Computed values

[DFT-PBE] TaNiB in P-62m, #189: crystallographic density D_x = 12.49 g/cc, E_compound − E_competing phases = 58 meV atom⁻¹, atomization energy per atom = 6.95 eV per atom, total density of states (TDOS) at E_F = 0.31 per eV per atom
[r²SCAN+rVV10] BaMg2N2 in I4/mmm: crystallographic density D_x = 4.55 g/cc, atomization energy per atom = 3.91 eV per atom
[DFT-PBE] Pa2Ti in R-3m, #166: volume per atom = 22 Å³ per atom
[r²SCAN+rVV10] Cs3MgCl5 in I4/mcm, #140: volume per atom = 34 Å³ per atom